[r²SCAN] ScCu2PS2 in No. 139: density of states within about 0.2 eV of the Fermi energy = 0.723 states/eV per atom
[PW91] Sr3Cd in No. 225: density of states within about 0.2 eV of the Fermi energy = 0.834 states/eV per atom, average band velocity magnitude at E_F = 3.071 10⁵ m/s